Calculated properties

Formula	Space group	Theory	Static relative permittivity ε_r screening a point charge
ordered Sn₀.₀₂₅Ge₀.₆₂₅Si₀.₃₅	P-4, No. 81	r2SCAN	14.1